First-principles data

With r²SCAN+rVV10, we obtain for the (111) surface of AgInI4 [P2/c] a surface energy σ of 0.23 J/m².
Calculations on the (101) surface of Mn2Al13 [P-1] with r²SCAN yield a surface energy σ of 1.11 J/m².
With r²SCAN+rVV10, we obtain for the (100) surface of Ag2ZnSiTe4 [I-4] (remark: perhaps lowered by a distortion) a surface energy σ of 0.47 J/m².
Calculations on the (20-21) surface plane of Mn-Al compound MnAl3 [P-6m2] with r²SCAN yield a surface energy σ of 1.34 J/m².
Calculations on the (30-1) surface plane of strontium magnesium gallium nitride (SrMg2Ga2N4) [Cm] with r²SCAN (remark: may be polar) yield a surface energy σ of 1.30 J/m².
With r²SCAN, we obtain for the (10-13) surface plane of Mn-Pt compound Mn3Pt [P63/mmc] a surface energy σ of 1.79 J/m².
With r²SCAN+rVV10, we obtain for the (100) Sr2P4O12·6H2O surface [P-1] a surface energy σ of 0.50 J/m².
Calculations on the (20-25) surface plane of cesium magnesium hydride (CsMgH3) [R-3m] with r²SCAN yield a surface energy σ of 0.31 J/m².
With r²SCAN+rVV10, we obtain for the (11-1) surface plane of sodium holmium chloride (NaHoCl4) [P2/c] a surface energy σ of 0.30 J/m².
With r²SCAN, we obtain for the (11-20) surface of MnFe3Si4 [R3] a surface energy σ of 1.98 J/m².
With r²SCAN, we obtain for the (201) surface plane of Ta-Fe-Pd compound TaFePd6 [P4/mmm] a surface energy σ of 1.79 J/m².
Calculations on the (011) surface plane of calcium cobalt phosphide (CaCo5P3) [Cmcm] with r²SCAN yield a surface energy σ of 1.85 J/m².